Crystal & Space group & Theory & Result \\
\hline
CeYSeS & R3m & r2SCAN & average Bader volume of Ce 22.2 Å³; average Bader volume of Y 15.7 Å³; average Bader volume of Se 31.6 Å³; average Bader volume of S 27.1 Å³ \\
Y2Ni4CuP3 & P-4m2, tetragonal & r2SCAN & average Bader volume of Y 13.9 Å³; average Bader volume of Ni 12.3 Å³; average Bader volume of Cu 12.6 Å³; average Bader volume of P 17.1 Å³ \\
NiPt3B & R-3m, rhombohedral & r2SCAN & average Bader volume of Ni 12.3 Å³; average Bader volume of Pt 16.9 Å³; average Bader volume of B 5.6 Å³ \\
Hf3ZrN2 & C2/m, monoclinic & r2SCAN & average Bader volume of Hf 17.5 Å³; average Bader volume of Zr 15.9 Å³; average Bader volume of N 12.1 Å³ \\